Computed values

Crystal, Symmetry, Theory, Calculated maximum gap around the Fermi energy [eV], Calculated E_gap (HOMO-LUMO) [eV]
SO3, "P2_1/c, no. 14", vdW-DF-cx, 5.846, 5.846